First-principles data

## Cr6Mo2V in C2/m
r²SCAN results
nearest-neighbour spacing d(Cr–Cr): 2.58 angstrom
NN Mo–Cr separation: 2.58 angstrom
NN V–Mo separation: 2.59 angstrom

## ZnNbTa in Cmmm
r²SCAN results
optical reflectivity R at 450 nm: 57 %
optical reflectivity R at 550 nm: 57 %
optical reflectivity R at 633 nm: 58 %
optical reflectivity R at 650 nm: 58 %

## AlPtNi2 in P4/mmm
r²SCAN results
remark: metallic, and in good metals electrons carry most of the heat
Pugh's ratio B/G: 2.05
longitudinal speed of sound: 5.57 km/s
shear sound velocity: 3.03 km/s
Debye velocity: 3.38 km/s
Debye temperature T_D: 435 K
minimum lattice thermal conductivity: 1.2 W/m·K

## SnPtS in Pca21
HSE06 results
calculated bandgap: 1.02 eV

## MnLiFr2O4 in Cmc21
r2SCAN+U results
net magnetic moment μ: 0.00 μ_B/atom

## RuZr2Si2 in C2/m
r²SCAN results
volume-specific absorption cross-section σ_abs/V of a small sphere in H₂O (400–700 nm): 12 μm²/μm³
volume-specific absorption cross-section σ_abs/V of a small sphere in H₂O (700–1350 nm): 5.2 μm²/μm³

## NaLa(SeO3)2 in P21/c
r²SCAN results
m_e*[010]: 1.2 m₀
electron effective mass at 4° from the c axis: 1.6 m₀
CB effective mass m_e* at 4° from the a* direction: 3.6 m₀

## Pd3PtAg in C2/m
r²SCAN results
plasma energy ħω_p: 4.47 eV
root mean square (RMS) electron velocity on the Fermi surface: 3.38 ×10⁵ m/s
ρλ: 10.5 ×10⁻¹⁶ Ω m²
minimum plasma frequency: 3.55 eV
maximum plasma energy ħω_p: 5.51 eV
product of resistivity and electron mean free path along the most favourable axis: 6.80 ×10⁻¹⁶ Ω m²

## Ni3CoY4 in Pmm2
r²SCAN results
largest sphere-integrated spin magnetic moment: 1.52 Bohr magnetons

## Cu7BiO12 in Im-3
r²SCAN results
principal component of the electric field gradient at the bismuth site: 0.00 ×10²¹ V/m²
principal component of the electric field gradient at the oxygen site: -13.0 ×10²¹ V/m²
asymmetry parameter η of the O EFG tensor: 0.12
O NQCC (absolute value): 8.06 MHz
highest O NQR frequency: 2.41 MHz

## SnRuMg in Imma
r²SCAN results
(ρλ)_max (worst transport axis): 19.8 ×10⁻¹⁶ Ω m²

## ZrIn2HgBr6 in R3
r2SCAN+rVV10 results
calculated smallest direct gap including spin–orbit coupling (SOC): 1.99 eV

## Fe2Ge in P-62m
r²SCAN results
mean Bader charge on iron atoms: 0.23 e
mean Bader charge on germanium atoms: -0.45 e

## La2IrPt3As4 in P-4m2
r²SCAN results
plasma energy ħω_p: 3.31 eV
root mean square (RMS) electron velocity on the Fermi surface: 5.24 ×10⁵ m/s
ρλ: 25.5 ×10⁻¹⁶ Ω m²
minimum plasma frequency: 2.54 eV
maximum plasma energy ħω_p: 3.63 eV
product of resistivity and electron mean free path along the most favourable axis: 20.3 ×10⁻¹⁶ Ω m²

## NpCe3Tl3Se8 in R-3m
r2SCAN+rVV10 results
local magnetic moment on Ce: 0.99 Bohr magnetons
local magnetic moment on Np: 3.11 Bohr magnetons

## Al6PtTb2Si4 in R-3m
r²SCAN results
(ρλ)_max (worst transport axis): 87.4 ×10⁻¹⁶ Ω m²

## UCr6S8 in R-3
r²SCAN results
mean Bader charge on chromium atoms: 1.14 e
mean Bader charge on uranium atoms: 2.03 e
mean Bader charge on sulfur atoms: -1.11 e

## LiNa3K2I6 in C2/m
r2SCAN+rVV10 results
calculated lowest direct bandgap: 4.41 eV
calculated E_g^SOC: 4.09 eV

## HgRb2GeBr6 in R-3
r2SCAN with spin–orbit coupling results
valence-band spin splitting Δ_v: 0.00 meV
spin-splitting coefficient α_VB: 0.00 eV Å
conduction-electron spin splitting: 0.00 meV
k-linear conduction-band spin-splitting coefficient: 0.00 eV Å

## ZrMn2CaO6 in R3
r2SCAN+U results
in-plane electron effective mass m*_ab: 2.1 m₀
electron mass parallel to the c-axis: 1.9 m₀

## Yb2(C2O4)(HPO3)2·4H2O in P-1
r²SCAN results
E_VBM − E_VBM(opposite spin): 0.16 eV
energy of the other spin channel's band edge above the conduction band minimum: 3.22 eV

## AuSrBaGe3 in Fmmm
r²SCAN results
bulk elastic modulus: 56 GPa

## KMnScS3 in Cmcm
r2SCAN shifted to the HSE06 gap results
refractive index along the a axis at 589 nm: 2.54
refractive index at 589 nm for light polarized along b: 2.22
refractive index along the c axis at 589 nm: 2.59

## ZnFeSnO4 in P4122
r2SCAN+U results
effective mass of electrons: 0.30 m₀

## HfTiCo2Ir2Al2 in P-4m2
r²SCAN results
shear modulus: 100 GPa
elastic modulus (E): 259 GPa
Poisson's ratio: 0.29
D_calc: 11.5 g/cc
bulk modulus (K): 202 GPa
universal elastic anisotropy (A_U): 0.39

## Y5Si3 in I4/mcm
r²SCAN results
magnetisation μ_0M: 0.17 T
P(E_F): 47 %

## TiBa2Se5 in P21/c
r2SCAN+rVV10 results
mean Bader charge on barium atoms: 1.46 e
mean Bader charge on titanium atoms: 1.68 e
mean Bader charge on selenium atoms: -0.92 e

## Pt3PdZr4 in Pm
r²SCAN results
NN Zr–Pt separation: 2.75 angstrom
NN Zr–Pd separation: 2.77 angstrom

## Bi4PaHoSr2 in P2/m
r2SCAN+rVV10 results
cell volume per atom: 34.5 Å³ per atom

## langbeinite-type Mn2Be3K2F12
r2SCAN+U results
effective density of states at the valence band edge at room temperature: 1.1e+21 per cm³
spacing between the uppermost valence band and the next one of like spin: 0.00 eV
splitting between the highest spin-up and highest spin-down valence states: 0.15 eV

## Sr2Zn7Ga in P-4m2
r²SCAN results
unscreened Drude plasma energy: 5.58 eV
lowest bare plasma energy over all polarisations: 4.32 eV
lowest bulk plasmon energy: 11.16 eV
−Re(ε)/Im(ε) at a wavelength of 633 nm: 0.79
solar absorptance at zero transmittance: 28 %
daylight transmission at 10 nm thickness: 27 %

## Y2Pd4Ga3Al in P-4m2
r²SCAN results
optical reflectivity R at 450 nm: 39 %
optical reflectivity R at 550 nm: 55 %
optical reflectivity R at 633 nm: 68 %
optical reflectivity R at 650 nm: 69 %